Calculated properties

At the PBEsol on HSE06 geometries level, Nb on Zr's site next to a vacancy of O in monoclinic ZrO2 [P21/c] (charge +2, spin 1/2, on the O site with 3 Zr at a mean 2.09 Å, about C1 symmetry, nucleus: Zr with 6 O at 2.04 to 2.24 Å, 3.57 Å from the atom with the most spin) (remark: not checked against measurements) shows a C_Q(⁹¹Zr) of -45.9 MHz.